F6Mn2Sr (C2/m, #12), (010) surface plane, thickness t = 6.1 Å by HSE06 (remark: not the ground state) -> max. atomic spin moment ms 4.465 Bohr magnetons
CuHfTi (P4/nmm, #129) by r2SCAN+D3(BJ)-ATM -> atomic volume 17 Å³ per atom
RuRh2Al3 (P4/mmm), In substituting for Al (8-fold site), 1 in 12 by HSE06 -> substitution energy 2.0 eV
Fe2Pt3Rh4 (C2/m, #12) by MACE-MPA-0 (machine-learned potential) (remark: not the ground state) -> incompressibility 240 GPa
PbO2 (Pnnm), F substituting for O, 1 in 16 by PBEsol -> substitution energy -2.2 eV
Fe2Pd3Au (P4/mmm), (110) surface, 7.7 Å film by TASK -> D(E) averaged from about 0.2 eV below to about 0.2 eV above EF 0.615 states/eV per atom, max. atomic spin moment ms 3.552 Bohr magnetons
Hf2MnFe3 (R-3m) by BEEF-vdW -> theoretical band gap 0.0 eV
Rh5Cu2 (Immm) by LDA (remark: doubtful: it includes the strain energy of another functional's geometry) -> formation energy 0.1 eV/atom